{"formula": "wurtzite AlN", "case": "Hf_Al, charge 0, spin 1/2, about Cs symmetry, nucleus: Al with 4 N at 1.87 to 1.89 Å, 3.26 Å from the atom with the most spin", "xc": "DD-PBE0 on HSE06 geometries", "remark": "the isotropic part lacks core polarization", "isotropic ²⁷Al hyperfine coupling a [MHz]": 35.3, "axial ²⁷Al hyperfine coupling b (A∥ = a + 2b) [MHz]": 1.69}
{"formula": "α-Al2O3", "sg": "R-3c", "case": "Be_Al, charge +1, spin 1, about C1 symmetry, nucleus: Al with 6 O at 1.82 to 1.98 Å, 1.89 Å from the atom with the most spin", "xc": "r2SCAN on HSE06 geometries", "remark": "the isotropic part lacks core polarization", "isotropic ²⁷Al hyperfine coupling a [MHz]": -11.1, "axial ²⁷Al hyperfine coupling b (A∥ = a + 2b) [MHz]": 0.52}